First-principles data

With DFT-HSE06, we obtain for vacant O site near the boundary between non-crystalline HfO2 and non-crystalline In3GaZn2O8 (mixed Ga/In/Zn coordination (1/1/1), 6.6 Å inside a-In3GaZn2O8 from interface 2) (remark: one site in one model; a metastable level; the glass itself may hold the carrier; the defect moves or rebonds away from this site; a nearby site is lower; a lower state of another sort isn't counted; not converged with the cell's size; a lower structure may be missing; this method missed its lab check) an ε(+2/+1) − E_VBM, a-In3GaZn2O8 of 2.09 eV, a conduction band minimum of amorphous In3GaZn2O8 minus the (+2/+1) charge transition level of 0.17 eV, an ε(+2/+1) − E_VBM, a-HfO2 of 2.32 eV and a conduction band minimum of amorphous HfO2 minus the (+2/+1) charge transition level of 3.23 eV.

With TASK, we obtain for indium vacancy with 3 incorporated hydrogen atoms near the interface of amorphous Al2O3 on amorphous In3GaZn2O8 (a-In3GaZn2O8 side of interface 1, d = 2.3 Å) (remark: one site in one model; one charge is only metastable; the glass itself may hold the carrier; the same calculation in HSE06 missed its lab check) an ε(+4/+3) − E_VBM, a-In3GaZn2O8 of -0.91 eV, an ε(+3/+2) − E_VBM, a-In3GaZn2O8 of -0.10 eV and an ε(+1/0) − E_VBM, a-In3GaZn2O8 of -0.63 eV.